{"compound": "Si(001)-(2×1):H surface, apart from the reacting sites", "system": "reaction Ge2H6(g) → GeH3* + GeH3* (dissociative adsorption; GeH3 goes to the Si atom and GeH3 to the Ge atom) at the two atoms of one dimer (bare Si and bare Ge), in-plane supercell area 2.36 nm²", "method": "r²SCAN+rVV10", "remark": "not checked against measurements; other bonds change too; the product isn't quite the equation's", "reaction energy relative to the separated reactants [eV]": -1.09}
{"compound": "the reaction AlH(CH3)2* + TiBr4* → AlH(CH3)2Br* + TiBr3* on Al-terminated Al3Ti(110)", "method": "optB88-vdW//rev-vdW-DF2", "remark": "this method puts whole depositions too far uphill; the program warned about an electronic state", "energy change of the surface reaction, each species adsorbed on its own [eV]": 0.13}
{"compound": "Mo(110) bearing 0.9 terrace F per nm²", "system": "etch step *MoOF3 + *F → MoOF4(g) (the Mo is an adatom, and takes F from the terrace), 1.12 nm² slab cell", "method": "r²SCAN+rVV10", "remark": "not checked against measurements; other bonds change too", "ΔE_r for forming the separated products [eV]": 4.73, "ΔE to the adsorbed final state, prior to desorption [eV]": -0.07, "energy to desorb the gaseous product [eV]": 4.80, "desorption energy of the gas-phase product from its most stable adsorbed configuration found [eV]": 4.19}
{"compound": "OH-covered Cu2O(100) (5.6 bridging OH per nm²), a model for native Cu oxide", "system": "reaction O-H* + Ru(EtCp)(NC4H4) → O-Ru(EtCp)* + pyrrole (Ru(EtCp)(NC4H4) = (ethylcyclopentadienyl)(pyrrolyl)ruthenium), in-plane cell area 1.43 nm²", "method": "HSE06-D3(BJ)//r²SCAN+rVV10", "remark": "not checked against measurements", "reaction energy from the separated reactants to the adsorbed products [eV]": 0.12, "E(separated products) − E(separated reactants) [eV]": 0.38, "ΔE_des (gaseous product) [eV]": 0.26}
{"compound": "the reaction CH3CHO* → CH2CHO* + H* on Cu(111)", "method": "rev-vdW-DF2", "remark": "not checked against measurements", "energy change of the surface reaction, each species adsorbed on its own [eV]": 0.17}
{"compound": "elementary step cyclo[CH(SiCl)CHCHCHCH]* → cyclo[CH(Si)CHCHCHCH]* + Cl* on the Co/Si-terminated CoSi(100) surface", "method": "optB88-vdW//rev-vdW-DF2", "remark": "not checked against measurements", "energy change of the surface reaction, each species adsorbed on its own [eV]": 0.30}
{"compound": "reaction Co(tmeda)* → Co* + tmeda* on Si-terminated CoSi2(111) precovered with 16.1 Si per nm²", "system": "1.12 nm² cell, tmeda: tetramethylethylenediamine", "method": "optB88-vdW//rev-vdW-DF2", "remark": "this method puts whole depositions too far uphill", "energy change of the surface reaction, each species adsorbed on its own [eV]": 0.75}
{"compound": "CH3NH(a) → CH3N(a) + H(a) on CoAl(110)-Al/Co", "method": "RPBE//rev-vdW-DF2", "remark": "not checked against measurements", "energy change of the surface reaction, each species adsorbed on its own [eV]": -0.67}